Crystal  System  Theory  Remark  Result
free-standing ZrO2 slab (parent phase: polar orthorhombic Pca21, orientation: (111), cation layers: 5)  polar along c, each face carrying 5 H2O per 46 Å² surface cell  r²SCAN on r²SCAN+rVV10 geometries  the same calculation in r2SCAN+rVV10 missed its lab check; includes the effect of the field from its faces' net charge  energy change from the bare film (per H2O taken up, negative if favorable) -1.020 eV
a free-standing (001) film of 4 cation layers cut from polar orthorhombic (Pca21) HfO2  polar axis c, with 1 × (OH⁻ added on the positive face and H⁺ added on the negative face) per 26 Å² cell  LDA on r²SCAN+rVV10 geometries  not checked against measurements; rough, as the bare film leaves this phase  energy change from the bare film (per pair of charges put on the faces, taking up H2O, negative if favorable) -2.165 eV